{"formula": "gallium zinc oxide (amorphous, 2 Ga per 1 Zn)", "case": "O atom (bonded to 3 Ga; 3.41 Å from the defect) at interstitial H (charge -1; as a hydroxyl; nearest metals Ga at 2.4 Å, Ga at 2.4 Å, Ga at 2.7 Å, Zn at 2.8 Å and Ga at 3.1 Å)", "xc": "r2SCAN", "remark": "not checked against measurements; a learned potential made the glass; metals trap two of the electrons; includes a lasting rearrangement of the glass; without the cell's charged background, about 0.2 eV higher per unit of positive charge; with the core hole its sign may differ", "initial-state oxygen 1s core-electron binding energy minus its mean value in the film without defects [eV]": 0.04, "O 1s binding energy shift without final-state effects, relative to the same atom in the absence of the defect [eV]": -0.28}
{"formula": "amorphous InGaZnO4 quenched at 3 K/ps", "case": "O atom (bonded to 1 In, 1 Ga and 2 Zn; 3.27 Å from the defect) at an O vacancy (charge +2; the missing O was bonded to 1 Ga and 2 Zn; nearest metals Zn at 2.1 Å, Ga at 2.1 Å, Zn at 2.9 Å, In at 2.9 Å and Ga at 3.1 Å)", "xc": "r2SCAN", "remark": "not checked against measurements; a learned potential made the glass; includes a lasting rearrangement of the glass; without the cell's charged background, about 0.2 eV higher per unit of positive charge; with the core hole its sign may differ", "initial-state oxygen 1s core-electron binding energy minus its mean value in the film without defects [eV]": -0.08, "O 1s binding energy shift without final-state effects, relative to the same atom in the absence of the defect [eV]": -0.36}
{"formula": "indium gallium oxide (amorphous, 3 In per 1 Ga)", "case": "O atom (bonded to 4 In; 2.51 Å from the defect) at interstitial H (charge -1; as H on metal; nearest metals In at 1.8 Å, In at 1.9 Å, In at 3.0 Å, In at 3.1 Å and In at 3.1 Å)", "xc": "r2SCAN", "remark": "not checked against measurements; a learned potential made the glass; usually not the lowest form at this charge; without the cell's charged background, about 0.2 eV higher per unit of positive charge; with the core hole its sign may differ", "initial-state oxygen 1s core-electron binding energy minus its mean value in the film without defects [eV]": -0.28, "O 1s binding energy shift without final-state effects, relative to the same atom in the absence of the defect [eV]": -0.29}
{"formula": "amorphous In-Ga-Zn oxide (In:Ga:Zn = 10:1:1)", "case": "O atom (bonded to 3 In; 3.09 Å from the defect) at an O vacancy with one H 2.6 Å away (charge -1; as H on metal; the missing O was bonded to 3 In; the metals nearest to the vacant site are In at 1.9 Å, In at 2.2 Å, In at 2.3 Å, In at 2.9 Å and Zn at 3.2 Å)", "xc": "r2SCAN", "remark": "not checked against measurements; a learned potential made the glass; it may ionize in a larger cell; metals trap two of the electrons, and in HSE06 such forms are almost never as stable as charge +1; without the cell's charged background, about 0.2 eV higher per unit of positive charge; with the core hole its sign may differ", "initial-state oxygen 1s core-electron binding energy minus its mean value in the film without defects [eV]": -0.24, "O 1s binding energy shift without final-state effects, relative to the same atom in the absence of the defect [eV]": -0.19}